Calculated properties

Pu-Ga compound PuGa₃ (Pm3̄m) by DFT-LDA → energy of formation -0.5 eV per atom
AlBiTe (aluminum bismuth telluride) (Cmc2₁) by GGA-PBEsol → energy of formation -0.1 eV per atom
NaRhF₆ (sodium rhodium fluoride) (R3̄) by GGA-PBEsol → energy of formation -1.8 eV per atom
Cr-Fe-Ni-Pd compound Cr₃Fe₇Ni₂Pd₂ (P4mm) by GGA-PBEsol (remark: doubtful) → energy of formation 0.1 eV per atom
Sb4 Se3 Te3 (R3̄m) by rev-vdW-DF2 → energy of formation -0.2 eV per atom
Ge1 Mg1 O3 (R3), R3 chemical order, 62% hetero-pairs by GGA-PBEsol → energy of formation -2.1 eV per atom [experiment: Ge1 Mg1 O3 (phase not stated): formation enthalpy = -1208.3 kJ/mol (298 K)]
VSn2PtTe8 (P-3m1) by SevenNet-0 (machine-learned potential) (remark: doubtful: it includes the strain energy of another functional's geometry) → energy of formation -0.3 eV per atom
As1 La1 Sb1 Y1 (R3m) by r²SCAN+D3(BJ) → energy of formation -1.6 eV per atom
Ti₃Te₄ (titanium telluride) (C2/m) by BEEF-vdW (remark: doubtful: it includes the strain energy of another functional's geometry) → energy of formation -0.7 eV per atom
C2 Hf1 Mo1 N2 Ti2 (P1) by PET-OMat-S (machine-learned potential) → energy of formation -1.1 eV per atom
H22 N2 O6 P2 Si6 (P2₁/c) by optB86b-vdW (remark: doubtful: it includes the strain energy of another functional's geometry) → energy of formation -0.6 eV per atom
Nb-Ir-Ga-Bi compound Nb₂Ir₂GaBi (I4̄2d) by GGA-PBEsol → energy of formation -0.3 eV per atom
Co1 Cs2 F1 S1 Se1 (Cm) by HSE → energy of formation -1.3 eV per atom
Pb2Hg3Se2Te3 (C2/m) by DFT-LDA (remark: doubtful: it includes the strain energy of another functional's geometry) → energy of formation -0.3 eV per atom
Ir-Co-Ni compound IrCo₂Ni₈ (C2/m) by GGA-PBEsol → energy of formation 0.0 eV per atom
La-Ga-Sn compound La₅Ga₂Sn (I4/mcm) by SCAN+rVV10 (remark: doubtful: it includes the strain energy of another functional's geometry) → energy of formation -0.7 eV per atom
Y₄In₃GaO₁₂ (yttrium indium gallium oxide) (P1̄) by r²SCAN → energy of formation -2.9 eV per atom
SnMg2S3 (P3m1) by GGA-PBEsol → energy of formation -1.0 eV per atom
CH₃BCl₅NSi (P2₁/m) by r²SCAN+rVV10 → energy of formation -0.9 eV per atom
Ge1 O8 Si1 Zr2 (I4̄m2) by r²SCAN → energy of formation -3.1 eV per atom
As1 Ba1 Ca1 H1 (P6₃mc) by r²SCAN → energy of formation -1.1 eV per atom
Cd1 S5 Se3 Zn7 (P3m1) by HSE (remark: doubtful: it includes the strain energy of another functional's geometry) → energy of formation -0.9 eV per atom
W-Ru-Co compound WRu₂Co (Pmm2) by GGA-PBEsol → energy of formation 0.0 eV per atom
Ti-Cu-Al compound TiCu₆Al₅ (Cmmm) by SG4 → energy of formation -0.2 eV per atom